First-principles data

According to PBEsol on HSE06 geometries, Au_Si–Ga_Si in diamond cubic elemental silicon (charge +1, spin 1/2, about Cs symmetry, nucleus: Si with 3 Si at 2.34 to 2.36 Å and 1 Au at 2.42 Å, with the most spin) has a net spin on the atom (in its Voronoi cell) of 0.161 electrons.

At the PBEsol on HSE06 geometries level, C_Si–K_i in low quartz (silicon dioxide) (charge 0, spin 1/2, about C1 symmetry, nucleus: Si with 4 O at 1.59 to 1.64 Å, 2.74 Å from the atom with the most spin) shows a net spin on the atom (in its Voronoi cell) of 0.005 electrons.

At the DD-PBE0 on HSE06 geometries level, Ta_Zr–O_i in m-zirconium oxide (charge 0, spin 1/2, about C1 symmetry, nucleus: Zr with 7 O at 2.06 to 2.30 Å, 3.12 Å from the atom with the most spin) (remark: this charge is never the stable one) shows a net spin on the atom (in its Voronoi cell) of -0.008 electrons.

At the r2SCAN on HSE06 geometries level, As_Si–Si_C in 4H-carborundum (4H polytype, charge 0, spin 1/2, on the hexagonal site of C and the quasi-cubic site of Si, about Cs symmetry, nucleus: Si with 4 C at 1.86 to 1.89 Å, 2.81 Å from the atom with the most spin, mean of 2 alike) (remark: this charge is never the stable one) shows a net spin on the atom (in its Voronoi cell) of 0.022 electrons.

At the HSE06 level, Co on Sn's site in rutile SnO2 in P42/mnm (charge +1, spin 1, about C2v symmetry, nucleus: Sn with 6 O at 2.03 to 2.28 Å, 3.92 Å from the atom with the most spin, mean of 2 alike) (remark: the ground state is unsure) shows a net spin on the atom (in its Voronoi cell) of -0.006 electrons, a net s spin on the atom (in its PAW sphere) of -0.002 electrons, a net p spin on the atom (in its PAW sphere) of -0.005 electrons, a net d spin on the atom (in its PAW sphere) of -0.003 electrons and a net f spin on the atom (in its PAW sphere) of 0.001 electrons.

At the HSE06 level, the Ta_Ga defect in zinc-blende gallium(III) phosphide in F-43m, no. 216 (charge 0, spin 1, about Td symmetry, nucleus: Ta with 4 P at 2.42 to 2.43 Å, part of the defect and with the most spin) shows a net spin on the atom (in its Voronoi cell) of 1.383 electrons, a net s spin on the atom (in its PAW sphere) of 0.230 electrons, a net p spin on the atom (in its PAW sphere) of -0.001 electrons, a net d spin on the atom (in its PAW sphere) of 1.109 electrons and a net f spin on the atom (in its PAW sphere) of -0.001 electrons.

According to DD-PBE0 on HSE06 geometries, the V_Zr defect in zircon-type ZrSiO4 (charge -1, spin 1/2, about C1 symmetry, nucleus: Si with 4 O at 1.61 to 1.70 Å, 1.7 Å from the atom with the most spin) (remark: this charge is never the stable one; the state is in doubt) has a net spin on the atom (in its Voronoi cell) of -0.004 electrons.

According to r2SCAN on HSE06 geometries, the Ni_Si defect in zinc-blende Si0.5Ge0.5 (an ordered alloy, charge -1, spin 1/2, about Cs symmetry, nucleus: Ge with 4 Si at 2.40 Å, 6.1 Å from the atom with the most spin, mean of 2 alike) (remark: not the lowest state that a search found; not HSE06's ground state) has a net spin on the atom (in its Voronoi cell) of 0.022 electrons.

At the DD-PBE0 on HSE06 geometries level, S on O's site next to Sr on Hf's site in monoclinic HfO2 in P21/c (charge +1, spin 1/2, on the O site with 3 Hf at a mean 2.08 Å, about C1 symmetry, nucleus: Hf with 7 O at 2.09 to 2.25 Å and 1 S at 2.57 Å, 2.57 Å from the atom with the most spin) (remark: this charge is never the stable one) shows a net spin on the atom (in its Voronoi cell) of 0.002 electrons.

At the DD-PBE0 on HSE06 geometries level, Pt on Al's site in wurtzite AlN in P63mc (charge +1, spin 1, about C3v symmetry, nucleus: Al with 4 N at 1.87 to 1.91 Å, 2.99 Å from the atom with the most spin, mean of 3 alike) shows a net spin on the atom (in its Voronoi cell) of 0.002 electrons.

At the DD-PBE0 on HSE06 geometries level, Al_Zr–Ti_Hf in ordered Hf0.5Zr0.5O2 in Pc, no. 7 (polar orthorhombic phase, Hf and Zr in alternate (001) planes, charge 0, spin 1/2, about C1 symmetry, nucleus: Ti with 7 O at 1.89 to 2.60 Å, part of the defect, 3.21 Å from the atom with the most spin) (remark: a lower, rearranged state exists) shows a net spin on the atom (in its Voronoi cell) of -0.004 electrons.

At the r2SCAN on HSE06 geometries level, C_N–P_Si in disilicon dinitride oxide (Si2N2O) in Cmc2_1, no. 36 (charge +1, spin 1/2, about C1 symmetry, nucleus: P with 1 O at 1.56 Å, 2 N at 1.63 to 1.65 Å and 1 C at 1.73 Å, part of the defect, 1.73 Å from the atom with the most spin) shows a net spin on the atom (in its Voronoi cell) of 0.014 electrons.